First-principles data

r²SCAN gives MgF2 [P42/mnm] (rutile-type structure, in shear on (010) along [001], other stresses relaxed) a shear force per unit deformed area at 1.4% shear strain of 0.82 GPa, a shear force per unit deformed area at 3.5% shear strain of 2.04 GPa, a shear force per unit deformed area at 7% shear strain of 4.03 GPa, a shear force per unit deformed area at 10.5% shear strain of 5.92 GPa, a shear force per unit deformed area at 14% shear strain of 7.69 GPa and a shear force per unit deformed area at 17.5% shear strain of 9.29 GPa.
PBEsol gives Ti5Si3 [P6_3/mcm] (Mn5Si3-type structure, in shear on (01-10) along [2-1-10], other stresses relaxed) a shear force per unit deformed area at 21% shear strain of 18.3 GPa, a shear force per unit deformed area at 24.5% shear strain of 20.4 GPa, a shear force per unit deformed area at 28% shear strain of 21.6 GPa, a shear force per unit deformed area at 28.9% shear strain of 21.6 GPa, a shear force per unit deformed area at 29.3% shear strain of 21.6 GPa and a shear force per unit deformed area at 29.8% shear strain of 21.4 GPa.